{"formula": "Al2AsP", "sg": "P-4m2", "xc": "B3LYP", "theoretical band gap [eV]": 2.59}
{"formula": "InAl6", "sg": "No. 12", "xc": "PET-OMat-S (machine-learned potential)", "formation energy [eV per atom]": 0.08}
{"formula": "Fe3CdSn", "sg": "No. 160", "xc": "PBE", "density of states within about 0.2 eV of the Fermi level [states/eV per atom]": 0.934, "spin polarisation near the Fermi level [%]": -43.83, "largest spin moment on one atom [μB]": 2.261}
{"formula": "BaGeAs2", "sg": "No. 156", "case": "lattice fixed to that of PbGeAs2", "xc": "r2SCAN+D3(BJ)", "density of states within about 0.2 eV of the Fermi level [states/eV per atom]": 0.711, "mean Fermi velocity [10⁵ m/s]": 2.550}
{"formula": "AlB2-type HfB2", "sg": "P6/mmm", "xc": "r2SCAN", "density of states within about 0.2 eV of the Fermi level [states/eV per atom]": 0.089}
{"formula": "AlSe (aluminum monoselenide)", "case": "2D slab, +0.75% uniaxial strain along the shortest lattice vector", "xc": "GLLB-SC", "theoretical smallest direct gap [eV]": 3.948}
{"formula": "GaB3N4", "sg": "C2/m", "xc": "r2SCAN+D3(BJ)", "volume [Å³ per atom]": 10.0}
{"formula": "CdSnSSe", "sg": "No. 160", "xc": "SevenNet-l3i5 (machine-learned potential)", "shear modulus (Hill average) [GPa]": 18.34, "Young's modulus (Hill average) [GPa]": 49.21, "elastic constant C11 [GPa]": 79.58, "elastic constant C12 [GPa]": 45.56, "elastic constant C13 [GPa]": 39.10, "elastic constant C33 [GPa]": 63.84}
{"formula": "Zn4GeSi3P8", "sg": "P-4", "xc": "MACE-MPA-0+D3(BJ) (machine-learned potential)", "formation energy [eV per atom]": -0.28}
{"formula": "CdZn11", "sg": "No. 25", "case": "biaxially strained by -0.5% in the (100) plane", "xc": "PBE", "volume [Å³ per atom]": 15.6}
{"formula": "IrCoAl2", "sg": "Fm-3m", "case": "+1% uniaxial strain along [111]", "xc": "MACE-MPA-0 (machine-learned potential)", "energy relative to the unstrained cell [meV/atom]": 1.253, "uniaxial stress, positive in tension [GPa]": 3.087}
{"formula": "WMoTe4", "sg": "Pmma", "xc": "r2SCAN+rVV10", "remark": "doubtful: it includes the strain energy of another functional's geometry", "formation energy [eV per atom]": -0.19}
{"formula": "TiAuCu2", "sg": "P4/mmm", "case": "-3% biaxial strain in the (001) plane, other dimensions held", "xc": "PBEsol", "mean distance to the nearest neighbour [Å]": 2.572, "shortest distance from Ti to its first shell of neighbours [Å]": 2.561, "longest distance from Ti to its first shell of neighbours [Å]": 3.050}
{"formula": "PbSrSn2O6", "sg": "No. 99", "xc": "HSE06", "theoretical smallest direct gap [eV]": 3.318}
{"formula": "ScCl3 (scandium chloride)", "sg": "No. 148", "case": "biaxially strained by +3% in the (0001) plane", "xc": "PET-OMat-S+D3(BJ) (machine-learned potential)", "remark": "without LO-TO splitting", "highest zone-center phonon frequency [cm⁻¹]": 333}
{"formula": "Hf2TiGeO8", "sg": "P2", "case": "+1.5% uniaxial strain along [001]", "xc": "GLLB-SC", "remark": "doubtful", "mean electron effective mass [electron masses]": 1.73}